Calculated properties

1. tetragonal YRh₂Si₂ in #139, crystal structure from r2SCAN: DFT (PBEsol) product ρλ of resistivity and mean free path (constant mean free path, along a) 18.6 ×10⁻¹⁶ Ω m², product ρλ of resistivity and mean free path (constant mean free path, along c) 11.1 ×10⁻¹⁶ Ω m², product ρλ of resistivity and mean free path (constant mean free path, from the conductivity's mean over directions) 15.2 ×10⁻¹⁶ Ω m²
2. B2 MgAu in #221: RPBE (remark: not checked against measurements) product ρλ of resistivity and mean free path (constant mean free path) 9.10 ×10⁻¹⁶ Ω m²
3. tetragonal Hf₂PdSb₃ in #115, crystal structure from r2SCAN: r2SCAN with spin–orbit coupling product ρλ of resistivity and mean free path (constant mean free path, along a) 16.1 ×10⁻¹⁶ Ω m², product ρλ of resistivity and mean free path (constant mean free path, along c) 58.8 ×10⁻¹⁶ Ω m², product ρλ of resistivity and mean free path (constant mean free path, from the conductivity's mean over directions) 21.3 ×10⁻¹⁶ Ω m²
4. tetragonal CuAuSn in #139: HSE06 hybrid DFT (remark: not checked against measurements) product ρλ of resistivity and mean free path (constant mean free path, along a) 9.19 ×10⁻¹⁶ Ω m², product ρλ of resistivity and mean free path (constant mean free path, along c) 15.9 ×10⁻¹⁶ Ω m², product ρλ of resistivity and mean free path (constant mean free path, averaged over directions) 10.7 ×10⁻¹⁶ Ω m²
5. B2 AuZn in #221, crystal structure from r2SCAN: r2SCAN meta-GGA (remark: the lattice has imaginary phonons at 295 K in one or more functionals) product ρλ of resistivity and mean free path (constant mean free path) 8.27 ×10⁻¹⁶ Ω m²
6. orthorhombic TaOsTe₄ in #31, r2SCAN-relaxed structure, a < b < c: LAK (remark: without dispersion, so weakly bound layers or chains may lie too far apart) product ρλ of resistivity and mean free path (constant mean free path, along a) 28.8 ×10⁻¹⁶ Ω m², product ρλ of resistivity and mean free path (constant mean free path, along b) 130 ×10⁻¹⁶ Ω m², product ρλ of resistivity and mean free path (constant mean free path, along c) 334 ×10⁻¹⁶ Ω m², product ρλ of resistivity and mean free path (constant mean free path, from the conductivity's mean over directions) 66.2 ×10⁻¹⁶ Ω m²
7. SrPdGe3 in I4mm, r2SCAN structure: HSE06 hybrid DFT product ρλ of resistivity and mean free path (constant mean free path, along a) 13.5 ×10⁻¹⁶ Ω m², product ρλ of resistivity and mean free path (constant mean free path, along c) 21.3 ×10⁻¹⁶ Ω m², product ρλ of resistivity and mean free path (constant mean free path, from the conductivity's mean over directions) 15.4 ×10⁻¹⁶ Ω m²
8. LiNi2Sn in Fm-3m: r2SCAN with spin–orbit coupling (remark: not checked against measurements; the lattice has imaginary phonons at 295 K in one or more functionals) product ρλ of resistivity and mean free path (constant mean free path) 7.37 ×10⁻¹⁶ Ω m²